DFT results

compound & symmetry & case & method & result \\
\hline
gamma-SrRh₂As₂ (101) & - & outermost layer As, subsurface Rh & DFT-r2SCAN & As surface-atom displacement along the outward normal, referenced to the slab center 0.03 Å \\
AuSn (001) & Pnma & outermost layer AuSn, subsurface AuSn & DFT-r2SCAN & Au surface-atom displacement along the outward normal, referenced to the slab center -0.11 Å; Sn surface-atom displacement along the outward normal, referenced to the slab center -0.12 Å \\
La₂ZrS₅ (100) & Pnma & outermost layer ZrS, subsurface 2 S & DFT-r2SCAN & Zr surface-atom displacement along the outward normal, referenced to the slab center -0.76 Å; S surface-atom displacement along the outward normal, referenced to the slab center 0.03 Å \\
SrGeO3 & Pm-3m & (100) surface, ending in half a plane of SrO over GeO2 & DFT-r2SCAN & Sr surface-atom displacement along the outward normal, referenced to the slab center 0.05 Å; O surface-atom displacement along the outward normal, referenced to the slab center -0.21 Å \\
MgNi₂Sn (110) & Fm3̄m & outermost layer MgNi₂Sn, subsurface MgNi₂Sn & DFT-r2SCAN & Mg surface-atom displacement along the outward normal, referenced to the slab center 0.16 Å; Ni surface-atom displacement along the outward normal, referenced to the slab center -0.20 Å; Sn surface-atom displacement along the outward normal, referenced to the slab center 0.14 Å \\
Ba2Pd(AsO4)2 & C2/m & (001) surface, ending in O over O and Ba & DFT-r2SCAN & O surface-atom displacement along the outward normal, referenced to the slab center -0.08 Å \\
Ca2NiO4 & I4/mmm & (101) surface, ending in half a plane of NiO over O & DFT-r2SCAN & Ni surface-atom displacement along the outward normal, referenced to the slab center -0.12 Å; O surface-atom displacement along the outward normal, referenced to the slab center 0.14 Å \\
SrAu₂Si₂ (103) & I4/mmm & outermost layer Au, subsurface Si & DFT-r2SCAN & Au surface-atom displacement along the outward normal, referenced to the slab center -0.32 Å \\
Y5Ge3 & P63/mcm & (0001) surface, ending in half a plane of Y over Y3Ge3 & DFT-r2SCAN & Y surface-atom displacement along the outward normal, referenced to the slab center -0.16 Å \\
Ag2CO3 & P21/m & (10-1) surface, ending in 2 O over C & DFT-r2SCAN & O surface-atom displacement along the outward normal, referenced to the slab center 0.00 Å \\
A15 Nb₃Sn (100) & Pm3̄n & outermost layer a half layer of Nb, subsurface Nb₂Sn & DFT-r2SCAN & Nb surface-atom displacement along the outward normal, referenced to the slab center -0.17 Å \\
MnFe₃ (101̄0) & P6₃/mmc & outermost layer MnFe, subsurface 2 Fe & DFT-r2SCAN & Fe surface-atom displacement along the outward normal, referenced to the slab center 0.11 Å; Mn surface-atom displacement along the outward normal, referenced to the slab center 0.20 Å \\
ScRhAu₂ (001) & P4/mmm & outermost layer a half layer of Au, subsurface ScRh & DFT-r2SCAN & Au surface-atom displacement along the outward normal, referenced to the slab center -0.22 Å \\
Na3BS3 & C2/c & (001) surface, ending in half a plane of Na over BS3 & DFT-r2SCAN & Na surface-atom displacement along the outward normal, referenced to the slab center -0.78 Å \\
PuPd & Pnma & (100) surface, ending in Pd over Pu & DFT-r2SCAN & Pd surface-atom displacement along the outward normal, referenced to the slab center -0.34 Å \\
CuGe₂As₃ (010) & Imm2 & outermost layer GeAs, subsurface CuAs & DFT-r2SCAN & As surface-atom displacement along the outward normal, referenced to the slab center 0.40 Å; Ge surface-atom displacement along the outward normal, referenced to the slab center -0.51 Å \\
La2W2O9 & P-1 & (001) surface, ending in O over O and O & DFT-r2SCAN & O surface-atom displacement along the outward normal, referenced to the slab center 0.06 Å \\
Ga₂AlAsSe₃ (010) & Cm & outermost layer Ga₂AlAsSe₃, subsurface Ga₂AlAsSe₃ & r2SCAN+rVV10 & Al surface-atom displacement along the outward normal, referenced to the slab center -0.45 Å; As surface-atom displacement along the outward normal, referenced to the slab center 0.28 Å \\
Heusler Ni₂ZrIn (111) & Fm3̄m & outermost layer a half layer of In, subsurface Ni & DFT-r2SCAN & In surface-atom displacement along the outward normal, referenced to the slab center -0.08 Å \\
ZrIn₃ (114) & I4/mmm & outermost layer ZrIn₃, subsurface ZrIn₃ & DFT-r2SCAN & Zr surface-atom displacement along the outward normal, referenced to the slab center -0.17 Å \\
Mg2GaVN4 & Pmn21 & (010) surface, ending in Mg2N2 over GaVN & DFT-r2SCAN & N surface-atom displacement along the outward normal, referenced to the slab center -0.03 Å; Mg surface-atom displacement along the outward normal, referenced to the slab center -0.22 Å \\
CaB3O5(OH) & Pna21 & (100) surface, ending in O over H & DFT-r2SCAN & O surface-atom displacement along the outward normal, referenced to the slab center -0.15 Å \\
majindeite (Mg₂Mo₃O₈) & - & (101̄0) face, outermost layer a half layer of O, subsurface O & r2SCAN+U & O surface-atom displacement along the outward normal, referenced to the slab center 0.36 Å \\
Cu(BF₄)₂ (100) & C2/m & outermost layer F, subsurface B, F and 2 F & r2SCAN+rVV10 & F surface-atom displacement along the outward normal, referenced to the slab center 0.04 Å \\